First-principles data

## Cd4SSe3 (space group Pmm2, #25)
PET-OMat-S+D3(BJ) (machine-learned potential) results
mean atomic volume: 28 A^3/atom

## HfFeIr2 intermetallic (space group P4/mmm, #123)
DFT (PBEsol) results
mean atomic volume: 15 A^3/atom

## strontium aluminum zirconium oxide (SrAl2ZrO6) (space group R32, #155)
mBJ results
remark: doubtful
mh* (harmonic average over directions): 1.767 m_0

## C10H6Al2F4N4 (space group C2/m)
rVV10 results
mean atomic volume: 12 A^3/atom